{"formula": "CrTiCN", "sg": "P4mm", "case": "(110) surface, 10.4 Å film", "xc": "HSEsol", "remark": "doubtful: it includes the strain energy of another functional's geometry", "E_surf [J m⁻²]": 1.92}
{"formula": "MgTi2C (11-20)", "sg": "R3m", "case": "4.6 Å thick", "xc": "PET-OMAD-S (machine-learned potential)", "E_surf [J m⁻²]": 2.13}